Calculations on B27 TiSi (+3% biaxial strain parallel to (100), zero out-of-plane strain) with LDA yield a calculated bandgap energy of 0.0 eV. Experiment gives unstrained TiSi (Pnma) a band gap of 0 eV (metallic, no gap).